[r2SCAN] monoclinic La6C2NF3 in C2/m: average Bader volume of La = 22.8 Å^3, average Bader volume of C = 18.3 Å^3, average Bader volume of N = 15.6 Å^3, average Bader volume of F = 13.6 Å^3
[r2SCAN+U] monoclinic cesium iron oxide Cs9Fe2O8 in C2/c: average Bader volume of Cs = 35.6 Å^3, average Bader volume of Fe = 9.7 Å^3, average Bader volume of O = 18.1 Å^3
[r2SCAN] MnCu2Au6 in C2/m: average Bader volume of Mn = 10.8 Å^3, average Bader volume of Cu = 11.7 Å^3, average Bader volume of Au = 18.4 Å^3
[r2SCAN+rVV10] triclinic VCuP2S6 in P1: average Bader volume of Cu = 14.8 Å^3, average Bader volume of V = 10.3 Å^3, average Bader volume of P = 11.1 Å^3, average Bader volume of S = 25.3 Å^3